HSE06 gives a nearest-neighbor Mg_In–Sn_In pair in bixbyite indium oxide a binding energy Eb (Mg_In^{0} + Sn_In^{1+} -> (Mg_In-Sn_In)^{1+}, positive = bound) of 0.17 eV and a binding energy Eb (Mg_In^{1-} + Sn_In^{1+} -> (Mg_In-Sn_In)^{0}, positive = bound) of 0.41 eV.
HSE06 gives a nearest-neighbor Mg_Ga–P_N pair in wurtzite gallium nitride (remark: Mg_Ga–P_N can rearrange into a lower defect) a binding energy Eb (EF = Ev + Eg/2, positive = bound) of -0.26 eV, a binding energy Eb (n-type limit, EF = Ec, positive = bound) of -0.26 eV and a binding energy Eb (neutral pair from neutral constituents, positive = bound) of 0.68 eV.
HSE06 predicts that a nearest-neighbor S_O–Sn_Si pair in α-quartz silica [P3_221, No. 154] (remark: S_O–Sn_Si(+3) may not be converged; S_O(+2) may not be converged; the host may rearrange around S_O(+2)) has a binding energy Eb (S_O^{2+} + Sn_Si^{0} + h⁺ -> (S_O-Sn_Si)^{3+}, positive = bound) of 2.73 eV.
r²SCAN predicts that a nearest-neighbor S_Ge–Sb_Ge pair in α-germanium has a binding energy Eb (S_Ge^{0} + Sb_Ge^{1+} -> (S_Ge-Sb_Ge)^{1+}, positive = bound) of 0.84 eV.